First-principles data

- PdBaSi2Ge in Fmm2: PBEsol density of states N(E) averaged over approximately E_F ± 0.4 eV 0.334 states/eV per atom, Γ-point frequency of the computational cell's topmost phonon branch 342.5 cm^-1, mixing enthalpy with respect to I4mm BaPdSi3 and I4mm BaPdGe3 6.632 meV/atom